Calculated properties

With r2SCAN, we obtain for the N–N complex (N_{O}–N_{O}) in c-In2O3 (lowest-energy structure taken separately for each charge) (remark: the supercell may bias an open shell's anisotropy; not checked against measurements) a P_min (q = +2, E_F at VBM), lowest principal value of the elastic dipole tensor P_ij (P > 0 for expansion) of 3.3 eV, a P_2 (principal elastic dipole components ordered P_1 ≤ P_2 ≤ P_3, positive = expansive), q = +2, E_F = E_VBM of 7.9 eV and a P_1 in the +2 charge state for E_F = E_v (elastic dipole principal values ordered P_1 ≥ P_2 ≥ P_3, positive for dilatation of the crystal) of 13.3 eV.